First-principles data

With harmonic transition-state theory on r2SCAN+rVV10//rev-vdW-DF2, we obtain for Ru(acac)3* -> Ru(CH3C(O)CHC(CH2)O)(acac)2* + H* on Ru(0001), NH precoverage 5.7 per nm² (1.59 nm² cell, acac: acetylacetonate) (remark: the same calculation in rev-vdW-DF2 missed its lab check on clean surfaces' barriers; may be too fast, as any rise to the separated fragments isn't counted) a log₁₀ of the forward rate constant kf (s⁻¹) at 200 °C of 11.9, a log₁₀ of the forward rate constant kf (s⁻¹) at 300 °C of 11.9 and a log₁₀ of the forward rate constant kf (s⁻¹) at 400 °C of 12.0.

Calculations on the reaction CH3CH* → CH3C* + H* on Ir(100) with harmonic transition-state theory on rev-vdW-DF2 (remark: this method missed its lab check on barriers) yield a log₁₀ of the forward rate constant kf (s⁻¹) at 200 °C of 12.3, a log₁₀ of the forward rate constant kf (s⁻¹) at 300 °C of 12.5, a log₁₀ of the forward rate constant kf (s⁻¹) at 400 °C of 12.6 and a log10(k_rev/s⁻¹) at 300 °C, per site at unit coverages of 3.8.

Calculations on the reaction CH3OH* → CH2OH* + H* on Rh(111) precovered with 1.9 acac per nm² (1.57 nm² cell, acac: acetylacetonate) with harmonic transition-state theory on RPBE//rev-vdW-DF2 (remark: the barrier may be too high, as the path starts above the reactants' lowest state) yield a log₁₀ of the forward rate constant kf (s⁻¹) at 200 °C of 6.1, a log₁₀ of the forward rate constant kf (s⁻¹) at 300 °C of 7.3, a log₁₀ of the forward rate constant kf (s⁻¹) at 400 °C of 8.2 and a log10(k_rev/s⁻¹) at 300 °C, per site at unit coverages of 10.5.

Calculations on HCHO* dissociation to HCO* + H* on N(CH3)2/Mo(110) with 4.5 N(CH3)2 species/nm² (supercell area of 1.12 nm²) with harmonic transition-state theory on rev-vdW-DF2 (remark: this method missed its lab check on clean surfaces' barriers; the layer rearranges into a higher form than its reference, and a lower one may exist) yield a log₁₀ of the forward rate constant kf (s⁻¹) at 200 °C of 9.1, a log₁₀ of the forward rate constant kf (s⁻¹) at 300 °C of 9.8, a log₁₀ of the forward rate constant kf (s⁻¹) at 400 °C of 10.3 and a log10(k_rev/s⁻¹) at 300 °C, per site at unit coverages of 4.0.